Al3Fe on amorphous ZrO2 by r2SCAN meta-GGA (remark: a learned potential made the glass; this method failed a lab check: effective work function on HfO₂) → effective work function 3.597 eV
crystalline Hf3TaC4 on amorphous Al2O3 with 2 O/nm² between them by r2SCAN meta-GGA (remark: a learned potential made the glass; this method failed its lab check) → effective work function 5.325 eV